First-principles data

Na2CdSTe in P3m1 | DFT-HSE06 (remark: without LO-TO splitting) | ω_max(Γ): 249 cm^-1